EV93 run on RhGaSe₃, Zn substituting for Ga (Zn_Ga) in a sheet, substituted fraction x = 1/4 (remark: doubtful: the moment doesn't fit the electron count, so bands are partly filled on this k-mesh) finished: total spin magnetic moment of the cell = 0.673 Bohr magnetons, maximum local spin moment = 0.081 Bohr magnetons
DFT-PBEsol run on Si₂AsNO (No. 4) (remark: doubtful: the cell and its end members may not have kept one structure) finished: E_mix (ref. Si₂N₂O and Si₂As₂O, both Cmc21) = 154.0 meV atom⁻¹
DFT-HSE06 run on ScF3 (Pm-3m), Pb substituting for Sc, 1 in 8 finished: theoretical maximum gap around the Fermi energy = 3.623 eV, theoretical E_gap (HOMO-LUMO) = 0.988 eV, total spin magnetic moment of the cell = 1 Bohr magnetons, maximum local spin moment = 0.286 Bohr magnetons
WC run on Pt11In5 (P2/m), neutral Pt-on-In antisite (next to 12 Pt), 32-atom cell finished: N(E) within ~0.4 eV of E_F = 0.618 states/eV per atom